Simulation summary

BaRh6Ge4 [P-6m2, no. 187], neutral native germanium interstitial, pure-element reservoirs, 33-atom supercell
functional: DFT-r2SCAN
formation energy E_f: 3.32 eV

La3Ni2Ge2 [Immm, no. 71], (100) slab, 8.5 Å slab
functional: DFT (LDA)
electronic DOS in a window of about ±0.2 eV centered on the Fermi energy: 0.947 states/eV per atom

TaNiGa [P-62m, no. 189], (10-10) slab, 21.7 Å slab
functional: DFT-PBEsol
surface energy per unit area: 2.77 J/m^2

Ta3WMn2, (101)-oriented film, t_film ≈ 12 Å, surface ∥ parent {310}_cubic, outermost Mn → Cr
functional: DFT-PBEsol
electronic DOS in a window of about ±0.2 eV centered on the Fermi energy: 0.831 states/eV per atom
degree of spin polarisation around E_F: 1.52 %
maximum local spin moment: 2.327 Bohr magnetons

BaAgCuSeS [C2/m]
functional: MACE-MPA-0 (machine-learned potential)
highest Γ-point phonon frequency of the simulation cell: 356.8 cm^-1

EuAu2Ge2 [I4/mmm], (100) surface, 8.8 Å film
functional: HISS
remark: doubtful: it includes the strain energy of another functional's geometry
surface energy per unit area: 0.90 J/m^2

MoSSe [P3m1, no. 156], rhenium atom occupying a molybdenum lattice site (next to 3 S and 3 Se), substitution level 1/12
functional: rev-vdW-DF2
remark: doubtful
net spin magnetization integrated over the cell: 0.483 Bohr magnetons
maximum local spin moment: 0.162 Bohr magnetons

Al4Sb3P [P-43m, no. 215]
functional: SOGGA11
average volume per atom: 26.9 Å3/atom

Ga2Al2NP3 [Cm, no. 8], (010) slab, 9.1 Å slab
functional: DFT-PBEsol
surface energy per unit area: 0.78 J/m^2

Sc8GeAs5 [I-4], Sb substituting for As (site 1 of 2), 1 in 10
functional: DFT (LDA)
electronic DOS in a window of about ±0.4 eV centered on the Fermi energy: 0.874 states/eV per atom

Ta2VO6 [P42/mnm], Zr substituting for Ta, 1 in 8
functional: r2SCAN+D3(BJ)
remark: not the ground state
substitution energy E_sub: -1.93 eV

Fe3Ir [R-3m], (0001) surface, 4.3 Å film
functional: DFT-r2SCAN
electronic DOS in a window of about ±0.2 eV centered on the Fermi energy: 0.654 states/eV per atom
degree of spin polarisation around E_F: -60.25 %
maximum local spin moment: 3.144 Bohr magnetons

YScAuAg [P4mm, no. 99], (110) slab, 4.9 Å slab
functional: DFT-HSE06
work function: 3.47 eV

Yb4Os7Ge6 [Im-3m], neutral Ge vacancy, 34-atom cell, from the pure elements
functional: PET-OMat-S (machine-learned potential)
formation energy E_f: 2.86 eV

SnGeTe2 [Pm], neutral Te vacancy (site 4 of 4), 32-atom cell, from the pure elements
functional: MS1
remark: doubtful: it includes the strain energy of another functional's geometry
formation energy E_f: 1.48 eV

NbCo6Al5 [Cmmm]
functional: SevenNet-l3i5 (machine-learned potential)
bulk modulus: 175 GPa